Simulation summary

SO [P3$_{1}$] by r2SCAN+rVV10 → theoretical band gap 1.8 eV
Cu3Mo2O10 [P21/c] by r2SCAN+U → lead of the best altermagnetic order over the best other -0.4 meV per magnetic atom
NaLi$_{3}$Ca$_{3}$B$_{21}$AsF [P4/mmm] by r2SCAN+rVV10 → energy of formation -0.6 eV per atom
ZnAlAsTe [R3m] by DFT (r2SCAN) → energy of formation -0.5 eV per atom
LiMgZnCoMn$_{2}$O$_{8}$ [Pmn2$_{1}$] by r2SCAN+U → energy of formation -2.0 eV per atom
LiSr3OsO6 [C2/c] by DFT (r2SCAN) → theoretical band gap 1.5 eV
Sr$_{5}$GeAs$_{2}$ [P2$_{1}$/c] by DFT (r2SCAN) → density 4.14 g/cm³, energy above competing phases 38 meV/atom, cohesive energy 3.37 eV/atom
ZnSbCl$_{7}$ [R3m] by r2SCAN+rVV10 → energy of formation -1.0 eV per atom
Cu$_{3}$FeGaRh$_{3}$O$_{9}$ [P3m1] by r2SCAN+U → volume 11 Å³ per atom
Ba2Mn2O5 [C2] by DFT (r2SCAN) → net moment 0.0 μB per atom
LaOsO$_{4}$ [Cmc2$_{1}$] by hybrid DFT (HSE06) → energy of formation -2.1 eV per atom
LaCo$_{4}$Al [Cmmm] by DFT (r2SCAN) → net moment 0.0 μB per atom